## trigonal ZrTaAlC [P3m1, #156]
DFT (PBEsol) results
remark: doubtful: it includes the strain energy of another functional's geometry
energy relative to the P-3m1 order: -15.54 meV/atom

## trigonal YInN2 [P3m1, #156]
PW91 results
remark: doubtful: it includes the strain energy of another functional's geometry
energy relative to the P-3m1 order: -6.947 meV/atom

## trigonal Zr4Al2CN [P312, #149]
WC results
remark: doubtful: it includes the strain energy of another functional's geometry
energy relative to the P-3m1 order: -17.83 meV/atom

## monoclinic CaMgCl4 [C2/m, #12], C2/m atomic arrangement with 67% mixed pairs
HSE06 hybrid DFT results
remark: doubtful: it includes the strain energy of another functional's geometry
energy relative to the P-3m1 order: -17.96 meV/atom